[r2SCAN+rVV10] (Y, Sc)-codoped ZrO2 in the antipolar Pbca structure (3.12% and 3.12% cation substitution, respectively, with compensating vacancies at 1.56% of O sites), stress-free, one quasi-random Zr30YScO63 cell: volume per cation site = 33.86 Å³
[r2SCAN+rVV10] antipolar orthorhombic Pbca HfO2 with cation fractions of 12.5% lutetium and 12.5% tantalum, stress-free, one quasi-random Hf24Lu4Ta4O64 cell: volume per cation site = 32.98 Å³
[r2SCAN+rVV10] In-substituted wurtzite Al0.67Sc0.33N (8.33% cation-site substitution), stress-free, one quasi-random Al28Sc16In4N48 cell: volume per cation site = 23.81 Å³, c/a ratio = 1.540, mean internal parameter u = 0.3932
[r2SCAN+rVV10] layered hexagonal polymorph of AlN (kept unbuckled) with boron on 8.33% of all metal sites (those of one basal plane filled before the adjacent plane is started), stress-free, Al44B4N48 cell: volume per cation site = 19.08 Å³, c/a ratio = 1.305
[r2SCAN+rVV10] polar orthorhombic Hf0.5Zr0.5O2 (space group Pca2₁), (101) film at +1% biaxial strain, one quasi-random Hf16Zr16O64 cell: volume per cation site = 33.87 Å³, mean polar displacement of the anions from their fluorite sites = 0.279 Å, mean in-plane stress (positive if tensile) = 3.7 GPa
[r2SCAN+rVV10] polar orthorhombic (Pca21) ZrO2 with Ta on 12.5% of the cation sites and N on 6.25% of the anion sites, stress-free, one quasi-random Zr28Ta4O60N4 cell, uniform polarization reversal with oxygen crossing the cation planes, through Pbcm: volume per cation site (at the transition state) = 33.00 Å³, computed band gap (at the transition state) = 3.55 eV
[r2SCAN+rVV10] polar o-HfO2 with 12.5% of the cations replaced by Sn, stress-free, one quasi-random Hf28Sn4O64 cell, uniform polarization reversal with oxygen crossing the cation planes, through Pbcm: volume per cation site (at the transition state) = 32.31 Å³, computed band gap (at the transition state) = 4.38 eV
[r2SCAN+rVV10] polar orthorhombic Hf0.5Zr0.5O2 (space group Pca2_1) with 6.25% of the cations replaced by Ca and 6.25% by W, stress-free, one quasi-random Hf14Zr14Ca2W2O64 cell, uniform polarization reversal through the tetragonal structure: volume per cation site (at the transition state) = 33.90 Å³, computed band gap (at the transition state) = 3.13 eV
[r2SCAN+rVV10] rock salt GaN with Mg on 4.17% of the cation sites and Zr on 4.17% of the cation sites, stress-free, one quasi-random Ga44Mg2Zr2N48 cell: volume per cation site = 19.01 Å³
[r2SCAN+rVV10] Ge-doped polar orthorhombic (Pca2_1) ZrO2 with Ge on 3.12% of the cation sites and uncompensated vacancies on 1.56% of the O sites, stress-free, one quasi-random Zr31GeO63 cell, uniform polarization reversal with the polar and spacer layers swapping roles (remark: the band's highest image may be no saddle): volume per cation site (at the transition state) = 34.08 Å³, computed band gap (at the transition state) = 2.91 eV
[r2SCAN+rVV10] In-substituted wurtzite AlN (16.7% cation-site substitution), (0001) film at -1% biaxial strain, one quasi-random Al40In8N48 cell: volume per cation site = 21.91 Å³, c/a ratio = 1.634, mean internal parameter u = 0.3777, mean in-plane stress (positive if tensile) = -4.6 GPa
[r2SCAN+rVV10] Mg-substituted wurtzite ZnO (16.7% cation-site substitution), stress-free, one quasi-random Zn40Mg8O48 cell, lowest unconstrained path found for polarization reversal in 48 formula units: volume per cation site (at the transition state) = 23.91 Å³, c/a ratio (at the transition state) = 1.600, computed band gap (at the transition state) = 1.63 eV